[PBEsol on r2SCAN+rVV10 geometries] a (111) superlattice of perovskite BaTiO3 and BaZrO3, 2 and 2 cation planes in turn, stress-free, space group Cm, pseudocubic axes a ≤ b ≤ c (remark: not checked against measurements): mean Born effective charge of Zr along a = 6.55 e, mean Born effective charge of Zr along b = 6.55 e, mean Born effective charge of Zr along c = 6.50 e, mean Born effective charge of O along a = -3.11 e, mean Born effective charge of O along b = -3.11 e, mean Born effective charge of O along c = -3.07 e